DFT results

r²SCAN+D4 run on sulvanite Cu3NbS4 (P-43m) finished: formation energy = -0.7 eV per atom
MS2 run on rock salt NV (Fm-3m) finished: formation energy = -1.2 eV per atom; vs measured: formation enthalpy -52 kcal/mol (298 K)